compound, symmetry, system, method, result
m-Ni₄B₃, -, "biaxially strained by +2% in the (100) plane, cell otherwise fixed", DFT (PBE), ⟨dNN⟩ 2.013 Å; smallest first-neighbour distance of boron 1.881 Å; d_max from B to its first coordination shell 2.145 Å
B20 MnGe, -, "biaxially strained by +1.5% in the (001) plane, cell otherwise fixed", DFT (PBEsol), ⟨dNN⟩ 2.405 Å; smallest first-neighbour distance of germanium 2.405 Å; d_max from Ge to its first coordination shell 2.938 Å
ZrSnCl₆, "P3̄1m, No. 162", with the lattice vectors of ZrTiCl₆, rev-vdW-DF2, ⟨dNN⟩ 2.535 Å; average nearest-neighbor distance at the 6-coordinate Sn site 2.717 Å
HfZr₂SiO₈, "Amm2, No. 38", with the lattice vectors of HfZr₂TiO₈, r2SCAN meta-GGA, ⟨dNN⟩ 1.938 Å; average nearest-neighbor distance at the 4-coordinate Si site 1.852 Å
NbIr3, Pm-3m, on the lattice of ZrIr3, DFT (PBE), ⟨dNN⟩ 2.812 Å; average nearest-neighbor distance at the 12-coordinate Nb site 2.812 Å
BiFeO2S, P4mm, "+4.5% uniaxial strain along [110], other dimensions held", DFT (PBE), ⟨dNN⟩ 2.157 Å; smallest first-neighbour distance of bismuth 2.378 Å; d_max from Bi to its first coordination shell 2.379 Å
ordered Ge₀.₇₅Si₀.₂₅, "P4̄m2, No. 115", "uniaxial strain ∥ [100]: +1.5%, transverse dimensions constant", DFT (PBE), ⟨dNN⟩ 2.461 Å; smallest first-neighbour distance of germanium 2.448 Å; d_max from Ge to its first coordination shell 2.501 Å
GaBAsSb, "R3m, No. 160", with the lattice vectors of InBAsSb, r²SCAN+rVV10, ⟨dNN⟩ 2.243 Å; average distance from the Ga site to its first coordination shell 2.599 Å
AuP, -, sheet, DFT (PBEsol), ⟨dNN⟩ 2.444 Å; thickness excluding van der Waals radii 2.116 Å; lattice parameter along the a axis 4.405 Å; average nearest-neighbor distance at the 4-coordinate Au site 2.444 Å
Co₃Pt₂Cu₃, "P4mm, No. 99", under +1.8% shear between [001] and [110], DFT (PBEsol), ⟨dNN⟩ 2.508 Å; smallest first-neighbour distance of cobalt 2.429 Å; d_max from Co to its first coordination shell 2.697 Å
CaCdFe₄O₈, "R3m, No. 160", with the lattice vectors of CaZnFe₄O₈, DFT (PBE), ⟨dNN⟩ 1.961 Å; average nearest-neighbor distance at the 4-coordinate Cd site 2.115 Å
GdGaAl2O6, R3, on the lattice of InGaAl2O6, DFT (PBE), ⟨dNN⟩ 1.937 Å; average nearest-neighbor distance at the 6-coordinate Gd site 2.346 Å
Pb₃Hf₂SnO₉, "Pm, No. 6", with the lattice vectors of Pb₃Ti₂SnO₉, r2SCAN meta-GGA, ⟨dNN⟩ 2.093 Å; average distance from the Hf site to its first coordination shell 2.021 Å
Hg2SnSe4, I-4, "-3% biaxial strain in the (001) plane, other dimensions held", DFT-LDA, ⟨dNN⟩ 2.561 Å; smallest first-neighbour distance of selenium 2.536 Å; d_max from Se to its first coordination shell 2.625 Å
PbSiGe2, P-4m2, "+1% biaxial strain in the (001) plane, other dimensions held", r2SCAN meta-GGA, ⟨dNN⟩ 2.531 Å; smallest first-neighbour distance of germanium 2.475 Å; d_max from Ge to its first coordination shell 2.698 Å
InGa₄P₃Sb₂, "Cm, No. 8", with the lattice vectors of InGa₄As₃Sb₂, DFT (PBEsol), ⟨dNN⟩ 2.490 Å; average nearest-neighbor distance at the 4-coordinate P site 2.493 Å
ordered Ga₂Se₀.₅Te₂.₅, "Cm, No. 8", with the lattice vectors of Sb₄SeTe₅, rev-vdW-DF2, ⟨dNN⟩ 2.710 Å; average nearest-neighbor distance at the 5-coordinate Ga site 2.880 Å
Zr₃N, "R3̄c, No. 167", "biaxially strained by -2.25% in the (0001) plane, cell otherwise fixed", DFT (PBEsol), ⟨dNN⟩ 2.219 Å; smallest first-neighbour distance of nitrogen 2.219 Å; d_max from N to its first coordination shell 2.219 Å
YAlO3, R-3c, +3.38% shear strain between [0001] and [1-100], DFT (PBEsol), ⟨dNN⟩ 1.950 Å; smallest first-neighbour distance of yttrium 2.226 Å; d_max from Y to its first coordination shell 2.242 Å
cubic perovskite PbSnO₃, -, with the lattice vectors of CaSnO₃, DFT (PBEsol), ⟨dNN⟩ 2.178 Å; average nearest-neighbor distance at the 12-coordinate Pb site 2.845 Å
YScN₂, "P4/mmm, No. 123", "uniaxial strain ∥ [100]: -4.5%, transverse dimensions constant", DFT (PBEsol), ⟨dNN⟩ 2.292 Å; smallest first-neighbour distance of nitrogen 2.292 Å; d_max from N to its first coordination shell 2.337 Å
ordered Cd₀.₇₅Hg₀.₂₅S, "P3m1, No. 156", with the lattice vectors of Cd₃HgSe₄, DFT (PBEsol), ⟨dNN⟩ 2.640 Å; average nearest-neighbor distance at the 4-coordinate S site 2.644 Å
VSnS₄, "P2/m, No. 10", "uniaxial strain ∥ [001]: +1.6%, transverse dimensions constant", PBE+D3(BJ), ⟨dNN⟩ 2.414 Å; smallest first-neighbour distance of vanadium 2.376 Å; d_max from V to its first coordination shell 2.395 Å
HfWO₅, "Pmn2₁, No. 31", with the lattice vectors of TiWO₅, DFT (PBEsol), ⟨dNN⟩ 1.854 Å; average distance from the Hf site to its first coordination shell 1.935 Å